| formula | space group | case | method | remark | result |
|---|---|---|---|---|---|
| Hf<sub>2</sub>PbSiO<sub>8</sub> | I-4m2 | - | MACE-MPA-0+D3(BJ) (machine-learned potential) | - | formation energy -2.76 eV/atom |
| In4NP2As | R3m | (11-20) surface, 6.1 Å film | PET-OMat-S+D3(BJ) (machine-learned potential) | - | surface energy 0.72 J/m2 |
| aluminum indium gallium antimonide Al<sub>2</sub>InGaSb<sub>4</sub> | P-42m | - | WC | doubtful: it includes the strain energy of another functional's geometry | energy of mixing from Al3InSb4 and InGa3Sb4 in the P-43m structure 2.412 meV/atom |
| PtCu2 | I4/mmm | (100) surface, 6.9 Å film | DFT (PBEsol) | - | surface energy 2.14 J/m2 |